Computed values

With LDA, we obtain for a two-dimensional (2D) nanosheet of W2MoS3Se3 (space group Cm, No. 8) (1 layer thick) (remark: doubtful) a conduction band minimum below the vacuum level of 3.60 eV. Calculations on the (010) face of Ga2AlP3 (space group Imm2, No. 44) (t_film = 5.8 Å) with PBE yield a conduction band minimum below the vacuum level of 5.11 eV. With PBEsol+D3, we obtain for the (110) surface of rock-salt MgSe (space group Fm-3m) (5.8 Å film) a conduction band minimum below the vacuum level of 4.38 eV. Calculations on a sheet of WMoSe4 (space group Pmmn) (1 layer) with r²SCAN+rVV10 yield a conduction band minimum below the vacuum level of 3.77 eV. Calculations on a (110) film of BP (about 10 Å thick, with As for the outermost P) with PBEsol yield a conduction band minimum below the vacuum level of 4.81 eV. With HSE06@PBE, we obtain for a two-dimensional (2D) nanosheet of ordered In0.5Ga0.5Se0.5Te0.5 (space group R3m, No. 160) (1 layer thick) (remark: doubtful) a conduction band minimum below the vacuum level of 4.21 eV. Calculations on a two-dimensional (2D) nanosheet of InTe with r2SCAN yield a conduction band minimum below the vacuum level of 3.78 eV. Calculations on the (010) face of ZrO2 (space group Pnma, No. 62) (t_film = 4.0 Å) with r2SCAN yield a conduction band minimum below the vacuum level of 2.37 eV. Experimentally, ZrO2 (phase not stated) has an electron affinity of 2.5 eV.